crystal, symmetry, theory, mean energy of a set of vacancies [eV]
CsCl-type nickel beryllide, -, DFT (r2SCAN), 1.18
rhombohedral Li3Zn29Zr16, #155, DFT (r2SCAN), 1.72
rhombohedral Co2Fe3Mn3Zr4, #166, DFT (r2SCAN), 2.66
YbCo2Si2, I4/mmm, DFT (r2SCAN), 2.50
monoclinic Fe3Mn3Ni2Zr4, #12, DFT (r2SCAN), 2.58
trigonal Ni7Si2, #162, DFT (r2SCAN), 1.27
cubic platinum dibismuthide, -, r2SCAN+rVV10, 1.94
C54 titanium digermanide, #70, DFT (r2SCAN), 1.66
hexagonal GaInTi6, #187, DFT-PBEsol, 2.15
rhombohedral Al8Hf3Sc, #160, DFT (r2SCAN), 1.54
hexagonal BaCu2Si, #194, DFT (r2SCAN), 0.87
orthorhombic Ni3Si5Zr2, #72, DFT (r2SCAN), 0.04
trigonal AlOs3Si2, #164, DFT (r2SCAN), 1.83
ScTa4Ge3, I4/mcm, DFT (r2SCAN), 1.94
orthorhombic GeMn3Sc2, #40, DFT (r2SCAN), 1.91
rhombohedral AuPt7Sb16, #148, r2SCAN+rVV10, 2.13
rhombohedral Al3MnTa2, #166, DFT (r2SCAN), 2.16
trigonal Al2Rh3Ti, #164, DFT (r2SCAN), 0.70
orthorhombic Sc3Si4W2, #62, DFT (r2SCAN), 1.74
cubic Al9Ru16Ta7, #225, DFT (r2SCAN), 3.09
rhombohedral Fe16Hf3Sc4Zr, #160, DFT (r2SCAN), 3.20
orthorhombic Al2BaIr, #63, DFT (r2SCAN), 1.85
orthorhombic scandium digermanide (ScGe2), #63, DFT (r2SCAN), 1.43
orthorhombic RhSiSm2, #38, DFT (r2SCAN), 1.89